{"compound": "GaNiRh3", "space_group": "Cmcm, orthorhombic", "method": "r²SCAN", "absolute value of eQV_zz/h at the gallium nucleus [MHz]": 8.92, "highest pure quadrupole resonance frequency of gallium [MHz]": 4.53}
{"compound": "La2Pd2RhScSn3", "space_group": "Amm2, orthorhombic", "method": "r²SCAN", "absolute value of eQV_zz/h at the palladium nucleus [MHz]": 270, "highest pure quadrupole resonance frequency of palladium [MHz]": 80.8}